{"formula": "Ag1 Mg2 Pt1", "sg": "Pmmm", "xc": "LDA (VWN)", "D(E) averaged from about 0.2 eV below to about 0.2 eV above EF [states/eV per atom]": 0.288, "mean Fermi velocity ⟨vF⟩ [10⁵ m/s]": 9.465}
{"formula": "Sr4Au4As3P", "sg": "Imm2", "case": "-1% biaxial strain in the (001) plane", "xc": "DFT-HSE06", "lowest optical-branch frequency at the BZ center (negative for an imaginary mode) [1/cm]": 25.93}
{"formula": "Hf2RuRh", "sg": "P4/mmm", "xc": "PET-OMat-S (machine-learned potential)", "lowest optical-branch frequency at the BZ center (negative for an imaginary mode) [1/cm]": 81.15}
{"formula": "Al6 Mo1 Ti4 W1", "sg": "C2/m", "xc": "HISS", "incompressibility [GPa]": 146}
{"formula": "Co1 Cu1 Pt8", "sg": "Cmmm", "xc": "DFT-PBEsol", "remark": "without LO-TO splitting", "highest phonon wavenumber at q = 0 (without LO–TO splitting) [1/cm]": 234}
{"formula": "Au4 Ca1 La1 Pd6", "sg": "Immm", "xc": "DFT-r2SCAN", "lowest optical-branch frequency at the BZ center (negative for an imaginary mode) [1/cm]": -26.80}
{"formula": "Ba2Ga4Te3Se5", "sg": "Pm", "xc": "HISS", "G_Hill [GPa]": 15.97, "modulus of elasticity (Hill average) [GPa]": 40.16, "maximum phonon frequency at Γ (simulation cell) [1/cm]": 283.7, "Poisson's ratio (Voigt–Reuss–Hill average)": 0.257, "polycrystalline longitudinal sound velocity [km/s]": 3.128, "isotropic aggregate VS [km/s]": 1.788}
{"formula": "Ba2Ca2Sb2O", "sg": "I4/mmm", "xc": "DD-r2SCANH", "theoretical lowest direct band-gap energy E_dir [eV]": 1.324}
{"formula": "Fe2 Mn1 Si1", "sg": "Fm3̄m", "xc": "vdW-DF-cx", "formation enthalpy [eV/atom]": -0.4}
{"formula": "cubic ZnS", "xc": "TPSSh", "theoretical band-gap energy [eV]": 3.1, "experimental value": "band gap = 3.6 eV (sphalerite, at Γ)"}
{"formula": "K2Li2PtO4", "sg": "C2/m", "xc": "MACE-MPA-0 (machine-learned potential)", "volume per atom [Å^3/atom]": 13}
{"formula": "cubic ZnO₂", "case": "-4.5% equibiaxial strain in (001)", "xc": "SevenNet-l3i5 (machine-learned potential)", "volume per atom [Å^3/atom]": 10}